[LDA (rigid bands)] electron-doped Br/Ge2/CH3 (2.2e13 cm⁻², strain −2.5%): Stark shift of E_g = 18 meV, gate voltage = 1.48 V, SiO₂-equivalent thickness of the total gate capacitance = 1.50 nm